First-principles data

| Compound | Space group | System | Theory | Remark | Work function [eV] |
|---|---|---|---|---|---|
| Nb<sub>10</sub>Ti | C2/m, monoclinic | (001) slab, film 6.2 angstroms in thickness | r²SCAN+D3(BJ)-ATM | - | 3.78 |
| ScTiIr | P-62m | (10-10) surface, 9.4 Å film | HSE06 | - | 3.28 |
| In<sub>4</sub>Rh | P4/mmm, tetragonal | (001) slab, film 17.9 angstroms in thickness | HSE06 | - | 3.87 |
| AlBaCu<sub>2</sub> | - | (10-10) thin film, thickness t ≈ 7 Å (ordered-cell indices), Ag substitution at the outermost Cu sites | HSE06 | - | 3.10 |
| Bi<sub>2</sub>Pd<sub>5</sub>Sr | - | (001) thin film, thickness t ≈ 12 Å (ordered-cell indices), Pb substitution at the outermost Bi sites | HSE06 | - | 4.08 |
| PdV | P4/mmm, tetragonal | (110) slab, film 5.6 angstroms in thickness | PBEsol | - | 4.61 |
| SrAg5In | - | (100) film, about 7 Å thick | r²SCAN | - | 3.99 |
| CoNi<sub>2</sub>Pt | P4mm, tetragonal | (110) slab, film 3.7 angstroms in thickness | HSE06 | doubtful | 4.89 |